DFT results

Calculations on niobium arsenide (Nb3As4) (No. 62) with r2SCAN+rVV10 yield a mass per unit volume of 7.52 g/cm³, a decomposition energy (negative if stable) of 184 meV/atom, an E_coh per atom of 5.21 eV atom⁻¹ and an electronic DOS g(EF) of 0.41 per eV per atom. Calculations on Y2Fe2C2H (Pmmm) with r2SCAN meta-GGA yield a mass per unit volume of 5.52 g/cm³, an E_coh per atom of 5.33 eV atom⁻¹ and an electronic DOS g(EF) of 0.244 per eV per atom. Calculations on Li2HfTeO6 (No. 34) with r2SCAN+rVV10 yield a mass per unit volume of 6.20 g/cm³, a decomposition energy (negative if stable) of 30 meV/atom and an E_coh per atom of 5.30 eV atom⁻¹. With r2SCAN meta-GGA, we obtain for Zr2Zn2Sn (P-31m) a mass per unit volume of 7.53 g/cm³, a decomposition energy (negative if stable) of 71 meV/atom, an E_coh per atom of 3.93 eV atom⁻¹ and an electronic DOS g(EF) of 0.49 per eV per atom. Calculations on cadmium chromium sulfide (CdCr3S4) (No. 31) with r2SCAN meta-GGA yield a mass per unit volume of 4.13 g/cm³, a decomposition energy (negative if stable) of 193 meV/atom and an E_coh per atom of 3.62 eV atom⁻¹. Calculations on FeSb3O6 (No. 9) with r2SCAN+U+rVV10 yield a mass per unit volume of 5.59 g/cm³ and a decomposition energy (negative if stable) of 51 meV/atom. With r2SCAN+U, we obtain for strontium lanthanum cobalt oxide (Sr2LaCoO5) (No. 51) a mass per unit volume of 5.94 g/cm³ and a decomposition energy (negative if stable) of 11 meV/atom. Calculations on silver zinc carbide (AgZn5C3) (No. 26) with r2SCAN meta-GGA yield a mass per unit volume of 6.58 g/cm³, a decomposition energy (negative if stable) of 35 meV/atom, an E_coh per atom of 3.66 eV atom⁻¹ and an electronic DOS g(EF) of 0.13 per eV per atom. With r2SCAN meta-GGA, we obtain for Mn3RhH (P63/mmc) a mass per unit volume of 7.68 g/cm³, a decomposition energy (negative if stable) of 23 meV/atom, an E_coh per atom of 3.73 eV atom⁻¹ and an electronic DOS g(EF) of 0.51 per eV per atom. With r2SCAN+rVV10, we obtain for chromium tin telluride (Cr2SnTe5) (No. 12) a mass per unit volume of 6.45 g/cm³, a decomposition energy (negative if stable) of 26 meV/atom, an E_coh per atom of 3.27 eV atom⁻¹ and an electronic DOS g(EF) of 0.28 per eV per atom. Calculations on cobalt tantalum oxide (CoTa2O7) (No. 2) with r2SCAN+U+rVV10 yield a mass per unit volume of 8.07 g/cm³. Calculations on BAsO3Se (No. 146) with r2SCAN+rVV10 yield a mass per unit volume of 3.31 g/cm³, a decomposition energy (negative if stable) of 220 meV/atom and an E_coh per atom of 4.83 eV atom⁻¹. Calculations on PtVSbS6 (P21/m) with r2SCAN+rVV10 yield a mass per unit volume of 5.08 g/cm³, a decomposition energy (negative if stable) of 17 meV/atom and an E_coh per atom of 4.17 eV atom⁻¹. Calculations on TaCO4 (No. 14) with r2SCAN meta-GGA yield a mass per unit volume of 5.47 g/cm³, a decomposition energy (negative if stable) of 58 meV/atom and an E_coh per atom of 6.74 eV atom⁻¹. With r2SCAN+U, we obtain for ilmenite-type MnVO3 (No. 2) a mass per unit volume of 4.82 g/cm³ and a decomposition energy (negative if stable) of 12 meV/atom. With r2SCAN meta-GGA, we obtain for KCu2H3S2O10 (No. 12) a mass per unit volume of 3.44 g/cm³, a decomposition energy (negative if stable) of -12 meV/atom and an E_coh per atom of 4.12 eV atom⁻¹.